Calculated properties

With DFT (r2SCAN), we obtain for an H atom (neighbours In at 2.30 Å (which has 5 O); nearest O at 2.24 and 2.29 Å) with the most spin in its sphere at interstitial H (charge 0; as H on metal; nearest metals In at 2.3 Å, In at 2.5 Å, In at 2.6 Å, Ga at 2.7 Å and In at 2.8 Å) in a-InGaZnO4 at a low density of 4.75 g/cm³ (remark: a learned potential made the glass; the structure isn't a minimum in HSE06; this form is never the stable one in HSE06) a ¹H isotropic hyperfine parameter a of 1160 MHz, a smallest-magnitude principal value of the ¹H hyperfine tensor of 1156 MHz, a principal ¹H hyperfine coupling constant of intermediate magnitude of 1161 MHz and an A_max(¹H) (hyperfine principal value of largest magnitude) of 1163 MHz.